hybrid DFT (HSE06) gives Li substituting for Zn (next to 4 Ta and 8 Zn) in TaCuZn2 (space group P4mm) (1 in 16) a density of states within about 0.4 eV of the Fermi level of 0.340 states/eV per atom.